In$_{2}$CrF$_{6}$ (space group C2/m); r²SCAN+U+rVV10; fluorine 2p occupation number per atom 5.6; centre of gravity of the occupied F 2p states with respect to the Fermi energy -5.41 eV